formula; symmetry; system; functional; remark; result
SrAsH; R3m; +1.5% biaxial strain parallel to (0001), zero out-of-plane strain; r²SCAN-L; -; computed Eg 1.0 eV
murchisite (Cr5S6); -; -; r2SCAN meta-GGA; not the ground state; heat of formation -1.0 eV/atom